zinc-blende Ge₀.₅Si₀.₅, Sn incorporated on the Si sublattice, ordered model, charge q = 0
functional: HSE06 hybrid DFT
Sn–Ge distance to the 4 nearest Ge neighbors: 2.57 Å
harmonic tin–germanium stretch constant for the 4 closest germanium atoms: 8.1 eV/Å²